First-principles data

Calculations on K2PbF4 [P21/c] with a learned potential, on a structure that the potential relaxed and DFT didn't yield a mean atomic volume of the structure optimised with a machine-learned potential and not with DFT of 19.17 Å3/atom, a ΔEf with both energy and relaxation from an ML potential instead of DFT of -2.649 eV per atom and a ML-potential decomposition energy (negative if stable, structure relaxed by the potential and not by DFT) of 32 meV per atom.